DFT results

## RhPt (P4/mmm)
DFT-PBEsol results
remark: doubtful
average Fermi velocity: 3.973 10⁵ m/s

## TiGe (P4/mmm)
optB88-vdW results
remark: doubtful
average Fermi velocity: 3.835 10⁵ m/s

## ZrGa$_2$ (P6/mmm)
SOGGA results
remark: doubtful
average Fermi velocity: 4.981 10⁵ m/s

## PdNiAuIn (Pmmm), -3% biaxial strain in (001), no Poisson relaxation
rev-vdW-DF2 results
remark: doubtful
average Fermi velocity: 4.401 10⁵ m/s

## SrPb$_2$Bi (P4/mmm), (110) biaxial strain, ε = +1.6%
sX-LDA results
average Fermi velocity: 6.580 10⁵ m/s

## Y$_2$InP (R$\bar{3}$m)
SG4 results
average Fermi velocity: 4.608 10⁵ m/s

## K$_2$SrIn (P4/mmm)
DFT (LDA) results
remark: doubtful
average Fermi velocity: 2.778 10⁵ m/s

## Hf$_2$VAu (P4/mmm)
DFT-HSE06 results
average Fermi velocity: 4.421 10⁵ m/s

## YGaSi$_2$ (P4/mmm), using the YGaAl$_2$ cell parameters
r2SCAN+rVV10 results
remark: doubtful
average Fermi velocity: 7.550 10⁵ m/s

## Ta$_3$Ga (P4/mmm)
r2SCAN+SOC results
remark: doubtful
average Fermi velocity: 3.837 10⁵ m/s

## Cu3Au-type VPt$_3$, under uniaxial strain of +2% in the [111] direction, other dimensions fixed
LAK results
remark: doubtful
average Fermi velocity: 3.117 10⁵ m/s

## Ca$_2$AgCd (P4/mmm)
HSEsol results
remark: doubtful
average Fermi velocity: 6.836 10⁵ m/s

## 1T-SiTe$_2$, under uniaxial strain of +2% in the [11$\bar{2}$0] direction, other dimensions fixed
DFT (LDA) results
average Fermi velocity: 4.887 10⁵ m/s

## AuZn$_2$Ga (P4/mmm)
WC results
remark: doubtful
average Fermi velocity: 9.745 10⁵ m/s

## TiCuZnCd (Pmmm)
optB88-vdW results
remark: doubtful
average Fermi velocity: 2.979 10⁵ m/s

## ZrIr$_2$Zn (P4/mmm)
DFT-r2SCAN results
remark: doubtful
average Fermi velocity: 5.884 10⁵ m/s